HSE06+D3(BJ) predicts that TiHf2S6 (C2/m, no. 12) has a calculated smallest direct gap of 1.344 eV.
r2SCAN predicts that InAu2Mg (Fm-3m, no. 225) has a formation energy of -0.41 eV/atom.
LDA predicts that Ni9FeHf2 (P4/mmm, no. 123) has a magnetic moment of 0.40 μB/atom.
r2SCAN gives K3BiAs6Se12 (P-3) (-1% uniaxial strain along [1-100]) (remark: doubtful) a hole mass (harmonic mean over directions) of 1.330 m_e.
HISS+SOC predicts that InNiZrLi (P-43m, no. 215) has a calculated band gap of 0.00 eV.
SevenNet-l3i5 (machine-learned potential) predicts that HfCu4GeO8 (C2/m, no. 12) has a volume of 11.2 Å³/atom.
r2SCAN predicts that CdCu2GeSe2Te2 (C2, no. 5) (-2.4% biaxial strain in the (010) plane) has a volume of 25.3 Å³/atom.
HSE06 gives PbGeSi4N8 (I-4, no. 82) (+1.5% shear strain between [100] and [001]) an electron effective mass of 0.43 m_e.
MACE-MPA-0 (machine-learned potential) gives Ta2Ir2Zn (P4/mbm) (remark: without LO-TO splitting) a highest zone-center phonon of 171 cm-1.
rev-vdW-DF2 gives ScBr2I (C2/m, no. 12) (+2.4% biaxial strain in the (001) plane) a hole mass (harmonic mean over directions) of 0.698 m_e, an energy relative to the unstrained cell of 4.691 meV/atom and a mean in-plane stress, positive in tension of 0.989 GPa.
PBEsol predicts that Ga2ZnRh2La3 (Cm, no. 8) has a density of 7.733 g/cm³, a mean distance to the nearest neighbour of 2.806 Å, a lattice constant a of 14.11 Å, a lattice constant b of 8.128 Å, a lattice constant c of 7.123 Å and a β of the conventional cell of 119.5 °.
PBEsol gives CoSr2B2O6 (C2/m, no. 12) a largest spin moment on one atom of 2.587 μB.
PBEsol predicts that IrPTe (Pmn21, no. 31) has a volume of 19.0 Å³/atom.
MACE-MPA-0 (machine-learned potential) gives CuAg3Co3 (Cm, no. 8) a volume of 14.3 Å³/atom.
MS-PBEl predicts that Cr2HfC2 (R-3m, no. 166) (remark: doubtful: a missing or small moment may come from starting with too little spin, or none) has a density of states within about 0.2 eV of the Fermi level of 0.782 states/eV per atom.
PBEsol gives FeCoPd4Ni5 (Cm) (+1.5% biaxial strain in the (001) plane) a calculated band gap of 0.00 eV.